optB86b-vdW run on hafnium triselenide [P21/m, no. 11], Pb replacing Se (site 2 of 3), on 1 of 24 sublattice sites (remark: doubtful: it includes the strain energy of another functional's geometry) finished: energy of substitution = 0.0 eV